Computed values

[HSE06 on r2SCAN geometries] non-crystalline InGaZnO₄, O atom (bonded to 1 In, 1 Ga and 1 Zn; 3.49 Å from the defect) at interstitial H (charge -1; as H on metal; nearest metals Zn at 1.7 Å, Zn at 1.7 Å, Zn at 2.6 Å, Zn at 2.8 Å and Zn at 3.3 Å) (remark: such values missed their lab check; a learned potential made the glass; usually not the lowest form at this charge; includes a lasting rearrangement of the glass): NQCC C_Q for ¹⁷O = 5.13 MHz
[r2SCAN] amorphous InGaO_x (In/Ga = 2/1), O atom (bonded to 3 In and 1 Ga at 1.95 to 2.30 Å), defect-free quenched configuration #1 (remark: such values missed their lab check; a learned potential made the glass): NQCC C_Q for ¹⁷O = -1.36 MHz, quadrupole asymmetry parameter η = 0.55
[LAK on r2SCAN geometries] a-InGaZnO (In:Ga:Zn = 1:3:2), O atom (bonded to 2 In and 1 Ga; 3.66 Å from the defect) at interstitial H (charge -1; as a hydroxyl; nearest metals Ga at 2.4 Å, Zn at 2.5 Å, In at 3.1 Å, Ga at 3.4 Å and Zn at 3.7 Å) (remark: such values missed their lab check; a learned potential made the glass; it may ionize in a larger cell; metals trap two of the electrons, and in HSE06 such forms are almost never as stable as charge +1): NQCC C_Q for ¹⁷O = 3.93 MHz
[r2SCAN] amorphous InZnO_x (In/Zn = 1/5), O atom (bonded to 2 In and 2 Zn; 2.72 Å from the defect) at an O vacancy holding one H (charge +1; as H on metal; the missing O was bonded to 3 In; nearest metals In at 2.1 Å, In at 2.2 Å, In at 2.9 Å, In at 3.5 Å and Zn at 3.6 Å) (remark: such values missed their lab check; a learned potential made the glass): NQCC C_Q for ¹⁷O = -3.67 MHz, quadrupole asymmetry parameter η = 0.45
[HSE06 on r2SCAN geometries] a-InGaZnO (In:Ga:Zn = 3:1:2), O atom (bonded to 1 In, 1 Ga and 1 Zn at 1.84 to 2.32 Å), defect-free quenched configuration #4 (remark: such values missed their lab check; a learned potential made the glass): NQCC C_Q for ¹⁷O = -3.59 MHz
[r2SCAN] a-InGaZnO (In:Ga:Zn = 10:1:1), O atom (bonded to 2 In and 1 Ga; 3.73 Å from the defect) at an O vacancy (charge 0; the missing O was bonded to 4 In; nearest metals In at 1.7 Å, In at 2.3 Å, In at 2.6 Å, In at 2.7 Å and Ga at 3.4 Å) (remark: such values missed their lab check; a learned potential made the glass; it may ionize in a larger cell): NQCC C_Q for ¹⁷O = 4.40 MHz, quadrupole asymmetry parameter η = 0.46
[r2SCAN] amorphous GaZnO_x (Ga/Zn = 2/1), O atom (bonded to 2 Ga and 2 Zn at 1.84 to 2.15 Å), defect-free quenched configuration #2 (remark: such values missed their lab check; a learned potential made the glass): NQCC C_Q for ¹⁷O = 2.83 MHz, quadrupole asymmetry parameter η = 0.28
[r2SCAN] a-InGaZnO (In:Ga:Zn = 1:1:2), O atom (bonded to 2 In and 1 Zn; to 2 In and 2 Zn without the defect; 2.21 Å from the defect) at an O vacancy (charge +2; the missing O was bonded to 1 In and 3 Zn; nearest metals In at 2.1 Å, Zn at 2.3 Å, Zn at 2.5 Å, Zn at 2.8 Å and Ga at 3.4 Å) (remark: such values missed their lab check; a learned potential made the glass; the sign means little, as η is near 1): NQCC C_Q for ¹⁷O = -3.56 MHz, quadrupole asymmetry parameter η = 0.97
[HSE06 on r2SCAN geometries] non-crystalline In₂O₃, O atom (bonded to 4 In; 3.57 Å from the defect) at interstitial H (charge -1; as H on metal; nearest metals In at 1.9 Å, In at 2.0 Å, In at 2.9 Å, In at 3.0 Å and In at 3.2 Å) (remark: such values missed their lab check; a learned potential made the glass; usually not the lowest form at this charge): NQCC C_Q for ¹⁷O = 2.96 MHz
[r2SCAN] a-InGaZnO (In:Ga:Zn = 1:3:6), O atom (bonded to 1 Ga and 3 Zn; 2.24 Å from the defect) at an O vacancy holding two H (charge 0; as two H on metals; the missing O was bonded to 1 Ga and 3 Zn; nearest metals Ga at 1.9 Å, Zn at 2.0 Å, Zn at 2.0 Å, Zn at 2.3 Å and Ga at 3.4 Å) (remark: such values missed their lab check; a learned potential made the glass): NQCC C_Q for ¹⁷O = 1.87 MHz, quadrupole asymmetry parameter η = 0.60
[LAK on r2SCAN geometries] a-InGaZnO (In:Ga:Zn = 1:2:1), O atom (bonded to 1 In and 2 Ga; 3.38 Å from the defect) at interstitial H (charge +1; as a hydroxyl; nearest metals In at 2.5 Å, Ga at 2.5 Å, In at 2.6 Å, Ga at 3.0 Å and Ga at 3.0 Å) (remark: such values missed their lab check; a learned potential made the glass; includes a lasting rearrangement of the glass): NQCC C_Q for ¹⁷O = 6.10 MHz
[HSE06 on r2SCAN geometries] amorphous GaZnO_x (Ga/Zn = 1/2), O atom (bonded to 1 Ga and 3 Zn at 1.86 to 1.99 Å), defect-free quenched configuration #1 (remark: such values missed their lab check; a learned potential made the glass; the sign means little, as η is near 1): NQCC C_Q for ¹⁷O = -2.50 MHz
[HSE06 on r2SCAN geometries] a-InGaZnO (In:Ga:Zn = 5:1:3), O atom (bonded to 3 In at 2.02 to 2.08 Å), defect-free quenched configuration #1 (remark: such values missed their lab check; a learned potential made the glass): NQCC C_Q for ¹⁷O = 5.21 MHz
[HSE06 on r2SCAN geometries] amorphous InGaO_x (In/Ga = 3/1), O atom (bonded to 2 Ga; to 1 In and 2 Ga without the defect; 2.39 Å from the defect) at an O vacancy holding one H (charge +1; as H on metal; the missing O was bonded to 1 In and 2 Ga; nearest metals Ga at 2.1 Å, In at 2.3 Å, Ga at 2.7 Å, Ga at 3.3 Å and In at 3.5 Å) (remark: such values missed their lab check; a learned potential made the glass): NQCC C_Q for ¹⁷O = -4.74 MHz
[HSE06 on r2SCAN geometries] amorphous InZnO_x (In/Zn = 2/1), O atom (bonded to 3 In; 3.66 Å from the defect) at an O vacancy holding two H (charge 0; as two H on metals; the missing O was bonded to 2 In and 2 Zn; nearest metals In at 2.1 Å, Zn at 2.2 Å, Zn at 2.3 Å, In at 2.3 Å and Zn at 3.3 Å) (remark: such values missed their lab check; a learned potential made the glass): NQCC C_Q for ¹⁷O = 4.22 MHz
[r2SCAN] amorphous In-Ga-Zn oxide (In:Ga:Zn = 1:4:1), O atom (bonded to 3 Ga; 3.26 Å from the defect) at interstitial H (charge -1; as a hydroxyl; nearest metals Ga at 2.4 Å, Ga at 2.5 Å, Ga at 2.9 Å, In at 3.1 Å and Ga at 3.3 Å) (remark: such values missed their lab check; a learned potential made the glass; metals trap two of the electrons, and in HSE06 such forms are almost never as stable as charge +1): NQCC C_Q for ¹⁷O = 4.88 MHz, quadrupole asymmetry parameter η = 0.41